With r2SCAN+rVV10, we obtain for InSb3Te6 (space group Cm) (remark: doubtful) a density of states within about 0.2 eV of the Fermi level of 0.062 states/eV per atom. Calculations on TaMoN2 (space group P-3m1) with SevenNet-l3i5 (machine-learned potential) yield a bulk modulus of 237 GPa. With MACE-MPA-0+D3(BJ) (machine-learned potential), we obtain for an ultrathin sheet of BiSbSTe2 (space group R3m) (2-layer-thick film) a cleavage energy of 0.48 J/m². With LDA, we obtain for an ultrathin sheet of ZrSeTe (space group P3m1) (1-layer slab) a density of states within about 0.2 eV of the Fermi level of 0.264 states/eV per atom.